Computed values

According to r2SCAN meta-GGA, a Zn atom (bonded to 4 O; 3.89 Å from the defect) at an O vacancy (charge +2; the missing O was bonded to 4 Zn; nearest metals Zn at 2.0 Å, Zn at 2.4 Å, Zn at 2.4 Å, Zn at 2.5 Å and Zn at 3.2 Å) in amorphous oxide of In and Zn in the atomic ratio 1:5 (remark: not checked against measurements; a learned potential made the glass; includes a lasting rearrangement of the glass; without the cell's charged background, about 0.2 eV higher per unit of positive charge; with the core hole its sign may differ) has an initial-state Zn 1s binding-energy shift (relative to its element's mean in the defect-free film) of 0.19 eV and an initial-state Zn 1s binding-energy shift (relative to the same atom without the defect) of 0.30 eV.

According to r2SCAN meta-GGA, a Zn atom (bonded to 4 O; 3.95 Å from the defect) at an O vacancy (charge +2; the missing O was bonded to 2 In, 1 Ga and 1 Zn; nearest metals In at 2.3 Å, Zn at 2.4 Å, In at 2.5 Å, Ga at 2.8 Å and Zn at 3.3 Å) in non-crystalline InGaZnO4 (remark: not checked against measurements; a learned potential made the glass; without the cell's charged background, about 0.2 eV higher per unit of positive charge; with the core hole its sign may differ) has an initial-state Zn 1s binding-energy shift (relative to its element's mean in the defect-free film) of 0.13 eV and an initial-state Zn 1s binding-energy shift (relative to the same atom without the defect) of 0.05 eV.